- Ca1 Cu2 O3 [Pmmn, orthorhombic], under biaxial strain of -0.5% in the (001) plane: r²SCAN+D3(BJ)-ATM volume 11.9 Å³/atom
- Ce1 In5 Re1 [P4/mmm, tetragonal]: PBEsol density ρ 9.164 g/cm^3, average nearest-neighbour interatomic distance 2.902 angstrom, a 4.728 angstrom, cell parameter along the c axis 7.298 angstrom, mean Ce-site bond distance (CN = 14) 3.325 angstrom
- Ag6 Cd1 Ga1 [P4/mmm, tetragonal]: HISS electronic DOS in a window of about ±0.2 eV centered on the Fermi energy 0.276 states/eV per atom
- Rh4Pt6Ni2CuAu3 [P1]: PBEsol+DMFT maximum dynamically screened moment of a d shell in the paramagnetic state 0.307 μB, max. d-shell μ_inst 1.288 μB, quasiparticle mass enhancement 1.298
- Te1 Tl1 [I4/mcm, tetragonal]: PBEsol (remark: without LO-TO splitting) highest phonon wavenumber at q = 0 (without LO–TO splitting) 144 cm^-1
- M'-type LuTaO4, under biaxial strain of +1.5% in the (010) plane: RS-DDH calculated E_g (direct) 6.327 eV, 50th-percentile optical transition energy 10.93 eV
- B2O3-I, +1.5% uniaxial strain parallel to [0001]: MACE-MPA-0 (machine-learned potential) strain energy 0.163 meV/atom, stress along the uniaxial loading direction (positive for tension) 0.344 GPa
- Ag2 Al1 Cl6 Na1 [R3, rhombohedral], under biaxial strain of +1.6% in the (10-10) plane: r²SCAN electron effective mass 0.37 mₑ
- Pb1 Y1 Zn1 [P6_3/mmc, hexagonal], under biaxial strain of -0.75% in the (11-20) plane: r²SCAN electronic DOS in a window of about ±0.4 eV centered on the Fermi energy 0.167 states/eV per atom, strain energy 1.085 meV/atom, mean biaxial stress (tension positive) -0.953 GPa
- B6 C1 Na1 [Amm2, orthorhombic], under biaxial strain of +3% in the (001) plane: HSE06 d_max from B to its first coordination shell 1.952 angstrom, ε_zz (z normal to the (001) plane) -0.731 %
- Ag2 S3 Se1 Sn1 Sr1 [P1, triclinic]: mBJ 50th-percentile optical transition energy 5.924 eV
- Br6 Tl2 W1 [Fm-3m, cubic], under biaxial strain of -1% in the (111) plane: vdW-DF3-opt1 calculated energy gap 0.00 eV
- Ni2 Ru5 Si4 [P3m1, trigonal], in the Ru5Ni2Ge4 lattice: PBEsol+DMFT maximum dynamically screened moment of a d shell in the paramagnetic state 0.531 μB, max. d-shell μ_inst 1.663 μB, quasiparticle mass enhancement 1.417
- Cr1 Fe1 Ir2 [Pmmm, orthorhombic], under biaxial strain of +2% in the (001) plane: LDA electronic DOS in a window of about ±0.2 eV centered on the Fermi energy 1.121 states/eV per atom, Fermi-surface average of v_F 3.351 10⁵ m/s, spin polarisation near the Fermi level 4.79 %, highest spin moment of any atom 1.875 μB, atomic orbital magnetic moment (most magnetic element) 0.082 μB, strain energy 21.05 meV/atom
- Cr1 Te3 [P2_1/m, monoclinic]: rev-vdW-DF2 E_form -0.02 eV atom⁻¹
- Al1 In3 P2 Sb2 [P3m1, trigonal], under biaxial strain of +1% in the (10-10) plane: PBEsol+D3 calculated energy gap 0.00 eV